Q: What does DFT-PBEsol give for ordered Ta<sub>2</sub>Ge<sub>0.5</sub>Si<sub>0.5</sub> in I422?
A: The enthalpy of formation is -0.46 eV atom⁻¹.

Task: estimate the DFT-PBEsol result for Na<sub>2</sub>MgZrTe<sub>4</sub> in P2/m.
Answer: enthalpy of formation -0.89 eV atom⁻¹

Q: What does rev-vdW-DF2 give for SrPt<sub>2</sub>GeAl in I-4m2?
A: The enthalpy of formation is -0.87 eV atom⁻¹.

Task: estimate the DFT-r2SCAN result for Mg<sub>2</sub>LaSi<sub>2</sub> in P4/mmm.
Answer: enthalpy of formation -0.53 eV atom⁻¹